[r2SCAN meta-GGA] orthorhombic La2Pd3Ga5 in Ibam: optical reflectivity R at 450 nm = 45 %, optical reflectivity R at 550 nm = 48 %, optical reflectivity R at 633 nm = 53 %, optical reflectivity R at 650 nm = 55 %
[r²SCAN+rVV10] rhombohedral C9H21ClF3N3Si in R3c: rate of change of the band gap with pressure = 258 meV/GPa, computed dE_g/d ln V = -3.51 eV, computed V(∂Eg^dir/∂V) = -3.51 eV, bulk modulus −V(∂P/∂V) = 13.6 GPa
[r²SCAN+rVV10] SrZn3As3 in P63/m: Bader volume averaged over Sr sites = 18.5 Å³, Bader volume averaged over Zn sites = 16.6 Å³, Bader volume averaged over As sites = 30.3 Å³
[HSE06 hybrid DFT] triclinic AgCuPd2F8 in P-1: computed band gap = 0.0 eV
[r2SCAN meta-GGA] monoclinic Ba2AgGa2 in C2/m: Ba 5d partial density of states at the Fermi level per eV per Ba atom = 0.52, Ag 4d partial density of states at the Fermi level per eV per Ag atom = 0.048, Ga 4s partial density of states at the Fermi level per eV per Ga atom = 0.023, Ga 4p partial density of states at the Fermi level per eV per Ga atom = 0.71
[r2SCAN meta-GGA] rhombohedral Cs2PbZr3O8 in R3m: Zr 4d orbital occupancy per atom = 1.8, occupied Zr 4d band centre relative to the VBM = -2.73 eV, O 2p orbital occupancy per atom = 5.0, occupied O 2p band centre relative to the VBM = -1.82 eV
[r2SCAN meta-GGA] tetragonal ScPdPtZn in I-4m2: shortest Pd–Zn bond length = 2.76 Å, shortest Sc–Pd bond length = 2.76 Å, shortest Sc–Pt bond length = 2.76 Å
[r²SCAN+rVV10 shifted to the HSE06 gap] monoclinic Na2Pb3ThSe6 in C2/m: refractive index in the long-wavelength limit = 2.89, electronic dielectric constant = 8.36, index of refraction at 589 nm = 3.24, long-wavelength birefringence = 0.118, birefringence (λ = 589 nm) = 0.179, direct absorption onset at α = 1 μm⁻¹ = 2.72 eV
[r2SCAN meta-GGA] hexagonal LaPd4Ga6 in P-6m2: optical reflectivity R at 450 nm = 51 %, optical reflectivity R at 550 nm = 63 %, optical reflectivity R at 633 nm = 68 %, optical reflectivity R at 650 nm = 69 %
[r²SCAN+rVV10] tetragonal Cd2SeS in I-42d: energy separation between the two highest valence bands = 0.00 eV
[r2SCAN meta-GGA] tetragonal AuInSn in P4_2/mmc: imaginary dielectric function ε2 (interband only) at 3 eV = 11, imaginary dielectric function ε2 (interband only) at 5 eV = 3.4
[r²SCAN+U] Rb2CuNiCl6 in I4/mmm: mean Bader charge on rubidium atoms = 0.88 e, mean Bader charge on copper atoms = 1.00 e, mean Bader charge on nickel atoms = 1.18 e, mean Bader charge on chlorine atoms = -0.66 e
[r2SCAN meta-GGA] monoclinic Li3CuNp2S6 in C2/m: separation of the two highest valence bands in the VBM spin channel = 0.05 eV
[r2SCAN meta-GGA] tetragonal Ti4Fe3Pd in P4/mmm: mean Bader charge on titanium atoms = 1.26 e, mean Bader charge on iron atoms = -1.13 e, mean Bader charge on palladium atoms = -1.66 e
[r2SCAN meta-GGA] trigonal YScCo2Ge2 in P-3m1: site-resolved magnetic moment (Y) = -0.09 μ_B, site-resolved magnetic moment (Sc) = -0.12 μ_B, site-resolved magnetic moment (Co) = 1.26 μ_B, site-resolved magnetic moment (Ge) = 0.04 μ_B
[r2SCAN meta-GGA] trigonal RaPtPoO6 in P312: n-type DOS effective mass = 1.2 m_e, Nc at 300 K = 3.1e+19 per cm³, energy distance from the lowest conduction band to the next = 2.01 eV, mh* = 3.2 m_e, m*_DOS,h = 6.1 m_e, valence band effective density of states Nv at 300 K = 3.8e+20 per cm³